DFT-r2SCAN predicts that a (1-12)-oriented LaSm2Th4N7 surface (P1) has a γ_surf of 1.14 J m⁻².
DFT-r2SCAN gives a (110)-oriented NaLiBeF4 surface (Pnma) a γ_surf of 0.55 J m⁻².
DFT-r2SCAN predicts that a (120)-oriented SbAs3O6 surface (P21) (remark: may be polar) has a γ_surf of 0.48 J m⁻².
DFT-r2SCAN predicts that a (21-30)-oriented wurtzite cadmium selenide surface (P63mc) has a γ_surf of 0.33 J m⁻².
DFT-r2SCAN gives a (001)-oriented Cu2CdSiTeSe3 surface (Cm) (remark: may be polar) a γ_surf of 0.68 J m⁻².
r²SCAN+rVV10 gives the (20-1) surface of Cd2Sn2SbP3 (C2) (remark: may be polar) a γ_surf of 0.78 J m⁻².
DFT-r2SCAN gives a (401)-oriented Sc3Al8Ge surface (C2/m) a γ_surf of 1.13 J m⁻².
DFT-PBEsol predicts that the (021) surface of Cs3Bi2V2O8(AsO4) (C2/c) has a γ_surf of 0.36 J m⁻².
DFT-r2SCAN predicts that a (10-2)-oriented Nb5TcNi2B6 surface (Cm) (NM calculation) has a γ_surf of 3.42 J m⁻².
DFT-r2SCAN gives the (111) surface of RuPdAl2 (P4/mmm) a γ_surf of 1.95 J m⁻².
DFT-r2SCAN gives the (001) surface of Mg2AuGa8 (P4/mmm) a γ_surf of 0.55 J m⁻².
DFT-r2SCAN gives a (110)-oriented ordered SnAs1.5P0.5 surface (Cm) a γ_surf of 0.48 J m⁻².